DFT results

At the PBEsol+D3 level, CsNa2Bi (#225) (remark: doubtful: the gap is so narrow that the bands may be inverted) shows a direction-averaged hole mass mh (harmonic mean) of 0.071 m₀.
According to LDA, TlGaF6 (#148) (remark: doubtful) has a direction-averaged hole mass mh (harmonic mean) of 2.696 m₀.